Computed values

Within HSE06, the (001) face of hafnium molybdenum carbide (Hf2Mo2C3) [C2/m] (film thickness 5.2 Å) is found to have a work function of 4.2 eV.

A neutral P vacancy (site 3 of 4) in Al7P4As2Sb [R3m] (56-atom cell) was studied in HSE06 (remark: doubtful), where its net spin magnetisation per cell equals 0.500 μB and its largest atomic spin magnetic moment equals 0.064 μB.

Within r2SCAN+SOC, Zr replacing Ti (ZrTi) (next to 1 C and 5 N) in CHfN3Ti3 [Amm2] (16.7% Zr doping) is found to have an electronic density of states near the Fermi level (within about 0.4 eV) of 0.341 states/eV per atom.

Measurements on undoped As2S3 (monoclinic, P21/c) find a band gap of 2.5 eV. Within LDA, Bi replacing As (BiAs) (site 2 of 2) in orpiment (As2S3) (substitution level 1/16) is found to have a calculated largest E_g near the Fermi energy of 1.588 eV and a calculated E_gap (HOMO-LUMO) of 1.588 eV.

The (100) face of intermetallic NbCuAl [I4mm] (film thickness 7.2 Å) was studied in PBEsol, where its electronic density of states near the Fermi level (within about 0.2 eV) equals 0.698 states/eV per atom.

Within r2SCAN, a neutral S monovacancy (VS) (next to 3 Cd and 1 Hg) in beryllium cadmium mercury sulfide (BeCdHgS3) [P3m1] (vs. pure elements, 24 atoms/cell) (remark: doubtful) is found to have a formation energy E_f of 1.7 eV.

A 2D slab of tin platinum sulfide (Sn3PtS8) [P2/m] (2-layer) was studied in HSE06+D3, where its calculated energy band gap equals 2.6 eV.

Within PBEsol, the (10-10) surface of NaN3 [R-3m] (5.3 Å film) is found to have an E_surf of 0.4 J m⁻².

Within WC, Bi replacing Ge (BiGe) in Ge3Mg8Si [Pm-3m] (substitution level 1/6) (remark: doubtful: it includes the strain energy of another functional's geometry) is found to have an energy of substitution of 0.5 eV.

intermetallic Ta5Rh4Pt [P4/mmm] was studied in r2SCAN, where its cell volume per atom equals 16 Å3/atom.

A neutral Li monovacancy (v(Li)) (next to 4 Li, 4 N and 2 V) in alpha-Li7N4V (vs. pure elements, 48 atoms/cell) was studied in HSE06 (remark: doubtful: it includes the strain energy of another functional's geometry), where its formation energy E_f equals 2.9 eV.

Within HISS, the (100) face of HOSeY [P2_1/m] (film thickness 5.1 Å) is found to have a calculated energy band gap of 3.9 eV.

The (100) face of barium silver aluminum selenide (BaAg2AlSe4) [I222] (film thickness 10.4 Å) was studied in PBEsol (remark: doubtful: a label or description may not fit the structure that was computed), where its electronic density of states near the Fermi level (within about 0.2 eV) equals 0.418 states/eV per atom.

Within r2SCAN, Ge5C3 [I-42m] is found to have a formation energy from the elements of 0.5 eV/atom.

Within LDA, Bi substituting for Hf in HfVS4 [P-3m1] (1 in 6) is found to have an electronic density of states near the Fermi level (within about 0.4 eV) of 0.506 states/eV per atom, a spin polarisation in the vicinity of the Fermi level of 62.18 %, a net spin magnetisation per cell of 6.072 μB and a largest atomic spin magnetic moment of 1.195 μB.

Within r2SCAN+rVV10, gallium vanadium oxide (Ga2V2O7) [C2/m] is found to have a largest atomic spin magnetic moment of 0.820 μB.

Within r2SCAN+D3(BJ), InPSZn [R3m] is found to have an electron effective mass m* of 0.15 mₑ.

A neutral Al-on-Ga antisite in BaZnGa2Al [I-4m2] (25-atom cell, from the pure elements) was studied in r2SCAN+D3(BJ)+SOC (remark: doubtful: it includes the strain energy of another functional's geometry), where its formation energy E_f equals 0.4 eV.

The (11-20) surface of AuCu5Sn6 [R-3] (10.8 Å film) was studied in MACE-MPA-0 (machine-learned potential), where its E_surf equals 0.6 J m⁻².

A neutral As monovacancy (VAs) (site 3 of 6) in As6GaIn6N [Cm] (vs. pure elements, 42 atoms/cell) was studied in mBEEF (remark: doubtful: it includes the strain energy of another functional's geometry), where its formation energy E_f equals 2.4 eV.

Cd replacing Zn (CdZn) in magnesium mercury zinc telluride (Mg2HgZnTe4) [P-4m2] (substitution level 1/4) was studied in HSE06, where its calculated largest E_g near the Fermi energy equals 1.794 eV and its calculated E_gap (HOMO-LUMO) equals 1.794 eV.

MgZn3Cd6S2Te8 [P1] was studied in PBEsol (remark: doubtful: it relaxed to a cell whose proportions differ from the given one's by over 8%), where its cell volume per atom equals 30 Å3/atom.

Within r2SCAN, Mn replacing Mo (MnMo) in intermetallic MoFe4Pt [F-43m] (substitution level 1/4) (remark: doubtful) is found to have an energy of substitution of 0.1 eV.

As measured, CuInS2 (I-42d) has an ionisation energy of 5.05 eV. The (010) face of copper indium sulfide (CuInS2) [Pnma] (film thickness 9.5 Å) was studied in HSE06, where its ionisation energy equals 5.8 eV.